Calculated properties

Task: estimate the r2SCAN on r2SCAN+rVV10 geometries result for a C atom (bonded to H, 2 C and Zr; one of 5 alike) of intact adsorbed ZrCp(NMe2)3 on bare monoclinic HfO2(-111) (coverage 0.76 per nm²).
Answer: Bader charge of C (ground state) -0.19 e, Bader charge of C (with the core hole, counting its charge) -1.28 e, adsorbate's gain of Bader electrons with the core hole (which overstates the charge transfer) 0.17 and range of the initial-state C 1s shifts over the like atoms (highest less lowest) 0.10 eV